{"compound": "WSe2, doped with 10^20.6 cm⁻³ Nb, grown at 1100 °C with anion share 0.6", "method": "VASP (PBEsol with hybrid band edges)", "log₁₀ of the free-hole density n_h in cm⁻³": 20.60, "decimal logarithm of the solubility in atoms per cubic centimetre": 20.86, "dopant supersaturation [eV]": -0.171}
{"compound": "AlInAs2 grown anion-first on Al3GaAs2Sb2 that is strained by +0%", "method": "Our DFT code (LDA)", "remark": "positive if it keeps its carrier in the second material", "valence-band lineup [eV]": 0.247, "conduction band offset (CBO) [eV]": -0.0948}
{"compound": "InSnF7", "space_group": "P21", "method": "r2SCAN+rVV10", "remark": "or more", "effective hole mass m_h* along the direction of largest mass [m₀]": 50}
{"compound": "Hg2PCl2", "space_group": "C2/m", "system": "ion: Cl, by: vacancy", "method": "the learned potential PET-MAD (on structures that it relaxed and DFT didn't)", "E_m for Cl vacancy migration (ML potential) [eV]": 0.02}